a V_O carrying 2 extra H atoms near the SiO2 interface with the polar faces of GaN (1.4 Å into the amorphous SiO2 from interface 2, the N face, (000-1), of GaN against SiO2) was studied in HSE06 (remark: one site in one model; shallow levels aren't counted; the passivant doesn't stay bonded at the defect; a nearby site is lower; a lower state of another sort isn't counted; includes a wider rearrangement of the stack), where its stable defect charge at EF − EV = 0, with EV that of GaN equals 4 e and its favored charge state under n-type-limit conditions, EF = EC of GaN equals 0.00 e.
Within TASK, substitutional Ga on the Si site near the interface of Si3N4 on the polar faces of GaN (1.7 Å into the amorphous Si3N4 from interface 1, the Ga face, (0001), of GaN against Si3N4, at a site bonded to 4 N) (remark: one site in one model; shallow levels aren't counted) is found to have a stable defect charge at EF − EV = 0, with EV that of GaN of 0.00 e and a favored charge state under n-type-limit conditions, EF = EC of GaN of -1 e.